amorphous indium gallium zinc oxide with an atomic ratio of In:Ga:Zn = 2:2:1, O atom (bonded to 3 In and 1 Zn at 2.06 to 2.19 Å), defect-free, quenched sample 5 by LAK on r²SCAN geometries (remark: such values missed their lab check; a learned potential made the glass; the sign means little, as η is near 1) -> ¹⁷O quadrupolar coupling constant C_Q -2.55 MHz
amorphous indium gallium zinc oxide with an atomic ratio of In:Ga:Zn = 4:2:3, O atom (bonded to 1 In, 1 Ga and 1 Zn; to 2 In, 1 Ga and 1 Zn without the defect; 3.19 Å from the defect) at an O vacancy (charge +2; the missing O was bonded to 2 In and 2 Zn; nearest metals Zn at 2.3 Å, In at 2.5 Å, Zn at 2.6 Å, In at 3.1 Å and In at 3.3 Å) by r2SCAN meta-GGA (remark: such values missed their lab check; a learned potential made the glass) -> ¹⁷O quadrupolar coupling constant C_Q 5.56 MHz, EFG asymmetry parameter η 0.57
amorphous indium gallium zinc oxide with an atomic ratio of In:Ga:Zn = 2:1:3, O atom (of a hydroxyl; neighbours Zn at 2.03 Å (which has 3 O), Zn at 2.08 Å (5 O), Zn at 2.09 Å (4 O), Zn at 2.20 Å (5 O); H at 1.059 Å; 1.06 Å from the defect) at interstitial H (charge -1; as a hydroxyl; nearest metals Zn at 2.3 Å, Zn at 2.4 Å, Zn at 2.5 Å, In at 2.5 Å and Zn at 2.7 Å) by LAK on r²SCAN geometries (remark: such values missed their lab check; a learned potential made the glass; it may ionize in a larger cell; metals trap two of the electrons, and in HSE06 such forms are almost never as stable as charge +1; includes a lasting rearrangement of the glass) -> ¹⁷O quadrupolar coupling constant C_Q -1.58 MHz, EFG asymmetry parameter η 0.88
amorphous indium gallium zinc oxide with an atomic ratio of In:Ga:Zn = 3:1:2, O atom (bonded to 3 In at 2.11 to 2.15 Å), defect-free, quenched sample 5 by HSE06 on r²SCAN geometries (remark: such values missed their lab check; a learned potential made the glass) -> ¹⁷O quadrupolar coupling constant C_Q 4.98 MHz